G0W0 from HSE06 predicts that ZnMg2Se2S in Cmc21, No. 36 has a minimum direct G0W0 band gap (HSE06 starting point) of 4.47 eV and an excess of the smallest direct quasiparticle bandgap over the fundamental one in one-shot GW from HSE06 of 0.00 eV.

DFT (r2SCAN) gives Cr3TlS5 in C2/m, No. 12 a ρ_calc of 5.00 g/cm3, an E_hull (compound itself excluded from the hull) of -12 meV atom⁻¹ and a cohesive energy of 4.02 eV atom⁻¹.

DFT (r2SCAN) gives V5Te8 in C2/m, No. 12 a formation energy of -0.55 eV atom⁻¹.

DFT (r2SCAN) gives MgZn2-type Ni3Mo2Si a formation energy of -0.34 eV atom⁻¹.

r2SCAN+rVV10 gives the (100) surface plane of ZnMgTe2 in P-4m2, No. 115 an E_surf of 0.44 J/m2.

the relaxation of a second structure type (r2SCAN) gives Ga2Au in Fm-3m, No. 225 a change in DFT band gap on going to the rutile structure of 0.00 eV and a ΔV/V_initial (initial phase → rutile phase) of 16.7 %.

G0W0 from HSE06 predicts that CrLi3O4 in Pmn21, No. 31 has a G0W0/HSE06 lowest spin-allowed direct bandgap of 3.34 eV, a CBM exchange splitting (G0W0, HSE06 starting point) of 0.71 eV, a QP energy gap Eg from HSE06-based G0W0 of 3.22 eV and an exchange splitting of the valence band maximum from G0W0 on top of HSE06 of 2.41 eV.

PBEsol+DMFT at 600 K with a fixed double counting predicts that Fe5YB2 in Immm, No. 71 has a magnetic-ion contribution to the states at the poorer edge of the DMFT gap (0 if there is no gap or a wide band sets it) of 0.00 % and a site-averaged persistent magnetic moment μ_Fe in DMFT of 1.32 μ_B.